DFT results

RbEuCl3 (Pnma, No. 62) / r2SCAN+rVV10 / VBM offset between the two spin channels 4.73 eV / E_CBM(opposite spin) − E_CBM 0.18 eV